{"compound": "C (carbon)", "space_group": "Fmmm", "system": "two-dimensional structure, 2 layers thick", "method": "rVV10", "average nearest-neighbour interatomic distance [angstrom]": 1.426, "geometric thickness (center to center of the outermost atoms) [angstrom]": 3.429, "mean spacing of neighbouring layers [angstrom]": 3.429}
{"compound": "Zn3CdS2SeTe", "space_group": "Cm", "method": "PET-MAD-S 1.6 (machine-learned potential)", "G_H [GPa]": 23.94, "Hill Young's modulus E_H [GPa]": 63.10, "max. Γ phonon freq. (computed cell) [cm-1]": 290.9, "energy relative to the composition-weighted average of Cd4S2SeTe and Zn4S2SeTe in their Pm forms [meV per atom]": 17.01, "Poisson's ratio (Voigt–Reuss–Hill average)": 0.318, "aggregate compressional wave velocity V_P [km s⁻¹]": 4.225}